formula & symmetry & system & method & remark & result \\
\hline
Co4Ni3 & P6_3/m, no. 176 & (0001)-oriented surface, thickness t = 4.0 Å & HSE06 hybrid DFT & doubtful & WF 4.26 eV \\
CuNi5In2 & Amm2, no. 38 & - & SevenNet-l3i5 (machine-learned potential) & - & mean atomic volume 13.2 Å3/atom \\
Ba3Sr2CaO6 & C2 & - & HSE06 hybrid DFT & - & energy relative to the composition-weighted average of Sr5CaO6 and Ba5CaO6 in their C2/m forms 16.10 meV atom⁻¹ \\
SnP2O6F2 & P-3 & sheet, 2 layers & HSE06+D3 & - & conduction band minimum below the vacuum level 3.19 eV \\
Mn3Al9Si & P6_3/mmc, no. 194 & Mg atom occupying a Mn lattice site, 1 in every 6 substituted & r2SCAN meta-GGA & doubtful: the moment doesn't fit the electron count, so bands are partly filled on this k-mesh & net spin magnetisation per cell 8.407 Bohr magnetons; largest atomic spin magnetic moment 2.182 Bohr magnetons \\
Fe5Pt6Ni & Cmmm, no. 65 & - & r²SCAN+rVV10 & - & density of states N(E) averaged over approximately E_F ± 0.4 eV 0.594 states/eV per atom; spin polarisation near the Fermi level -54.77 %; largest atomic spin magnetic moment 3.444 Bohr magnetons \\
ordered Rb0.5K0.5MgBi & P4mm, no. 99 & Ca atom occupying a K lattice site, 1 in every 4 substituted & HSE06 hybrid DFT & - & calculated largest spacing between adjacent energy levels near the Fermi level 0.612 eV; calculated gap between the highest occupied and lowest unoccupied levels 0.000 eV \\
MgGa2 & - & (0001) film, thickness ~10 Å, In replacing the outermost Ga atoms & HSE06 hybrid DFT & - & calculated bandgap energy 0.00 eV \\
Sb6SeTe8 & C2/m & - & r²SCAN+D3(BJ) & doubtful: the gap is so narrow that the bands may be inverted & CBM effective mass 0.10 m₀ \\
Sb3AsSe6 & P2_1/m, no. 11 & - & rev-vdW-DF2 & - & calculated bandgap energy 0.00 eV \\
Ag2ZnSnS4 & I-42m & V substituting for Sn, 1 in 4 & r²SCAN+rVV10 & - & calculated largest spacing between adjacent energy levels near the Fermi level 0.511 eV; calculated gap between the highest occupied and lowest unoccupied levels 0.511 eV \\
V5S8 & C2/m, no. 12 & - & GGA-PBEsol & doubtful: the cells may be in different spin or electronic states, so their differences needn't come from the stated change & density of states N(E) averaged over approximately E_F ± 0.4 eV 0.662 states/eV per atom \\
SrPb2F6 & Immm, no. 71 & (001)-oriented surface, thickness t = 12.4 Å & r2SCAN meta-GGA & - & E_surf 0.33 J/m2 \\
In7As2Sb5 & P1, no. 1 & Sn atom occupying an In lattice site (site 1 of 7), 1 in every 14 substituted & r²SCAN+rVV10 & doubtful: it includes the strain energy of another functional's geometry & substitution energy 0.80 eV \\
La4Ti3O12 & R-3, no. 148 & K atom occupying a La lattice site (6-fold site), 1 in every 8 substituted & r²SCAN+D3(BJ) & - & net spin magnetisation per cell 2 Bohr magnetons; largest atomic spin magnetic moment 0.200 Bohr magnetons \\
MgScRuIrZn2 & P1, no. 1 & - & GGA-PBEsol & - & density of states N(E) averaged over approximately E_F ± 0.4 eV 0.492 states/eV per atom; energy relative to the composition-weighted average of Mg2RuIrZn2 and Sc2RuIrZn2 in their Amm2 forms -19.98 meV atom⁻¹ \\